Calculated properties

Crystal & Space group & Method & Polycrystalline shear wave velocity [km s⁻¹] & Debye temperature from elastic constants [K] \\
\hline
CsRbAu$_{2}$S$_{4}$ & P4/m & GGA-PBEsol & 1.508 & 166.2 \\
YIr$_{3}$AlB & P6$_{3}$/mmc & GGA-PBEsol & 2.868 & 385.6 \\
FeAg$_{4}$Pd$_{2}$Cu$_{2}$ & Cm & MACE-MPA-0 (machine-learned potential) & 1.966 & 263.6 \\
W$_{2}$Cu$_{5}$Pt$_{7}$Ni$_{2}$ & I$\bar{4}$2m & MACE-MPA-0 (machine-learned potential) & 2.171 & 301.8 \\
Cs$_{2}$InBr$_{2}$Cl$_{3}$ & Fmm2 & PET-OMat-S+D3(BJ) (machine-learned potential) & 0.991 & 98.47 \\
FeAgPd$_{5}$Cu$_{2}$ & Fmm2 & EAM (force field) & 2.062 & 286.4 \\
Y$_{2}$FeRu$_{3}$As$_{2}$P$_{2}$ & C2 & MACE-MPA-0 (machine-learned potential) & 2.800 & 367.6 \\
CsAg$_{2}$Br$_{2}$Cl & Ama2 & SevenNet-l3i5 (machine-learned potential) & 0.957 & 96.44 \\
Ca$_{4}$Zn$_{2}$N$_{2}$BiSb & Pm & r²SCAN & 2.639 & 309.9 \\
CsRb$_{2}$Au$_{3}$SbAs & R3m & PET-OMat-S (machine-learned potential) & 0.874 & 89.70 \\
HfZrCoNi & Amm2 & GGA-PBEsol & 1.946 & 261.6 \\
Zr$_{3}$Ni$_{4}$Si$_{2}$Ge$_{2}$ & Cm & MACE-MPA-0 (machine-learned potential) & 3.652 & 491.1 \\
La$_{5}$ScAs$_{2}$S & Cm & r²SCAN & 1.943 & 209.8 \\
Cd$_{3}$SnPb$_{2}$As$_{3}$Sb$_{3}$ & Cm & r²SCAN & 1.630 & 170.3 \\
Mn$_{8}$Ga$_{3}$Ge & Amm2 & SevenNet-l3i5 (machine-learned potential) & 2.558 & 363.2 \\
Cd$_{4}$ZnSe$_{4}$S & P1 & Stillinger-Weber (force field) & 2.438 & 272.3 \\
Zr6CN4O & C2 & MACE-MPA-0 (machine-learned potential) & 4.235 & 606.6 \\
NbV$_{3}$O$_{10}$ & Pm & rVV10 & 3.320 & 470.0 \\
RbLiH$_{2}$Br$_{2}$Cl$_{2}$ & C2 & r²SCAN & 1.536 & 173.8 \\
Mg$_{2}$MoWSe$_{8}$ & P2 & PET-OMAD-S (machine-learned potential) & 1.691 & 199.4 \\
CoRuCu10 & Cm & PET-OMat-S (machine-learned potential) & 2.439 & 356.4 \\
Ca$_{2}$LaYAl$_{4}$Si$_{4}$ & C2/m & SevenNet-0 (machine-learned potential) & 2.635 & 312.8 \\
Ga3AlP2NAs & Pm & r²SCAN & 3.599 & 450.9 \\
Nb2Sn3Pb & Fdd2 & r²SCAN & 2.271 & 265.7 \\